Computed values

ligand-exchange pathway from WBr₅ + SiH₂I₂ to WBr₄I + SiH₂BrI in the gas phase
functional: ωB97X-D3(BJ)
W-I distance (new bond, first product): 2.56 Å
MBO(W–I) for the new bond in the first product: 1.30
q$_{Hirshfeld}$(W) in product 1: 0.35 e
distance between the newly bonded Si and Br atoms in the second product: 2.20 Å
Mayer bond order (MBO) of the newly formed Si–Br bond in the second product: 1.17
partial atomic charge of silicon in the second product (Hirshfeld method): 0.27 e